Computed values

Mg_Si defect 0.7 Å beneath the Si/Ti-terminated (210) surface of TiSi, axes b < c < a, Mg relaxes off the site; rev-vdW-DF2 (remark: this method missed its lab check on pure metals); substitution energy (Mg taken from solid Mg, Si returned to solid Si): 2.25 eV; segregation energy (from the like site 5.0 Å deep, negative if this site is favored): -0.40 eV
Hf_Si defect 5.1 Å beneath the Si/Ti-terminated (0001) surface of Ti₅Si₃; BEEF-vdW on rescaled rev-vdW-DF2 geometries (remark: the same calculation in rev-vdW-DF2 missed its lab check on pure metals); substitution energy (Hf taken from solid Hf, Si returned to solid Si): 3.87 eV
Hf-site Zr in amorphous Hf₄₁Si₁₁N₄₈, mean over sites; RPBE on r2SCAN geometries (remark: not checked against measurements; a learned potential made the glass); substitution energy (against bulk Zr and bulk Hf): -0.09 eV
Nb in place of one Si atom 4.5 Å below the Mo/Si-terminated tetragonal MoSi2(110) surface; r2SCAN+rVV10 on rescaled rev-vdW-DF2 geometries (remark: the same calculation in rev-vdW-DF2 missed its lab check on pure metals); substitution energy (Nb taken from solid Nb, Si returned to solid Si): 2.40 eV
Ga_Ni in FM Ni(100) (site depth 1.7 Å); BEEF-vdW on rescaled rev-vdW-DF2 geometries (remark: the same calculation in rev-vdW-DF2 missed its lab check on pure metals); substitution energy (Ga taken from gaseous GaH3 minus 3/2 H2, Ni returned to ferromagnetic solid Ni): -2.29 eV; segregation energy (from the like site 5.2 Å deep, negative if this site is favored): 0.06 eV
Nb(110) with one top-layer Nb atom replaced by H, H sits at the side of the vacancy, whose formation is included; RPBE on rescaled rev-vdW-DF2 geometries (remark: the same calculation in rev-vdW-DF2 missed its lab check on pure metals; metastable, as the impurity lies lower away from the site); substitution energy (H taken from gaseous ½ H2, Nb returned to solid Nb): 0.63 eV; segregation energy (from the like site 4.6 Å deep, negative if this site is favored): -1.41 eV
Ti(0001) with one top-layer Ti atom replaced by Sc; rev-vdW-DF2 (remark: this method missed its lab check on pure metals; magnetic, but relaxed without spin); substitution energy (Sc taken from solid Sc, Ti returned to solid Ti): -0.37 eV; segregation energy (from the like site 4.5 Å deep, negative if this site is favored): -0.57 eV
single scandium solute atom on a substitutional site 4.6 Å below the (100) surface of molybdenum; rev-vdW-DF2 (remark: this method missed its lab check on pure metals); substitution energy (Sc taken from solid Sc, Mo returned to solid Mo): 0.33 eV
one Nb-for-Al substitution 5.7 Å deep in NiAl(100) with Al termination; RPBE on rescaled rev-vdW-DF2 geometries (remark: the same calculation in rev-vdW-DF2 missed its lab check on pure metals; the clean slab may be magnetic); substitution energy (Nb taken from solid Nb, Al returned to solid Al): 1.57 eV
one Ti-for-Si substitution 0.4 Å deep in ZrSi₂(021) with Si termination, axes c < a < b, Ti relaxes off the site; r2SCAN+rVV10 on rescaled rev-vdW-DF2 geometries (remark: the same calculation in rev-vdW-DF2 missed its lab check on pure metals); substitution energy (Ti taken from solid Ti, Si returned to solid Si): 1.40 eV; segregation energy (from the like site 5.3 Å deep, negative if this site is favored): -0.55 eV
Ti in place of one Ta atom 3.7 Å below the N-terminated ε-TaN(10-11) surface; r2SCAN+rVV10 on rescaled rev-vdW-DF2 geometries (remark: the same calculation in rev-vdW-DF2 missed its lab check on pure metals); substitution energy (Ti taken from solid Ti, Ta returned to solid Ta): -1.08 eV
Ta_Ti in C49-TiSi₂(021) (Si termination, site depth 4.5 Å), axes a < c < b; r2SCAN+rVV10 on rescaled rev-vdW-DF2 geometries (remark: the same calculation in rev-vdW-DF2 missed its lab check on pure metals; the real surface would probably be partly covered by its own adatoms); substitution energy (Ta taken from solid Ta, Ti returned to solid Ti): 0.57 eV
Mn in place of one Ru atom in the top plane of the Ru(10-11) surface; rev-vdW-DF2 (remark: this method missed its lab check on pure metals); substitution energy (Mn taken from a free Mn atom, Ru returned to solid Ru): -4.19 eV; segregation energy (from the like site 4.4 Å deep, negative if this site is favored): -0.31 eV
single zirconium solute atom on a substitutional site 4.4 Å below the (110) surface of tungsten; r2SCAN+rVV10 on rescaled rev-vdW-DF2 geometries (remark: the same calculation in rev-vdW-DF2 missed its lab check on pure metals); substitution energy (Zr taken from solid Zr, W returned to solid W): 0.04 eV
amorphous Ta₂N with one Ta atom replaced by V, mean over sites; r2SCAN (remark: not checked against measurements; a learned potential made the glass); substitution energy (against bulk V and bulk Ta): -0.21 eV
single scandium solute atom on a substitutional site 5.2 Å below the (110) surface of rhodium; r2SCAN+rVV10 on rescaled rev-vdW-DF2 geometries (remark: the same calculation in rev-vdW-DF2 missed its lab check on pure metals; run without spin, though it may be magnetic); substitution energy (Sc taken from solid Sc, Rh returned to solid Rh): -2.23 eV